First-principles data

HfPtS4 (C2/m, No. 12)
functional: r2SCAN+rVV10
average nearest-neighbor distance at the 6-coordinate Hf site: 2.536 Å